Computed values

Formula  Case  Functional  Remark  Result
Mn diffusion in fcc Cu (bulk)  -  PBEsol  the same calculation in r2SCAN missed its lab check  energy of the substitutional Mn above the most stable state of Mn there 0.00 eV; energy of the pair of substitutional Mn and a vacancy on Cu sites above the most stable state of Mn there 1.25 eV
Mn diffusion along the coincidence interface of Cu(111) with Si-terminated 3C-SiC(111)  matched at 13:9 surface cells, rotated by 13.9°, SiC strained by -1.4% and -1.4%  r2SCAN  this method missed its lab check; an idealized interface  energy of the substitutional Mn above the most stable state of Mn there 0.00 eV; energy of the pair of substitutional Mn and a vacancy on Cu sites above the most stable state of Mn there 0.90 eV
Mn diffusion along the coincidence interface of Cu(111) with β-Si3N4(0001)  9:1 surface unit cells, twist angle 0°, in-plane strain in Si3N4 of -0.3% and -0.3%  r2SCAN  this method missed its lab check; an idealized interface  energy of the substitutional Mn above the most stable state of Mn there 0.00 eV; energy of the pair of substitutional Mn and a vacancy on Cu sites above the most stable state of Mn there 0.65 eV; energy of the Mn interstitial or interstitialcy above the most stable state of Mn there 0.42 eV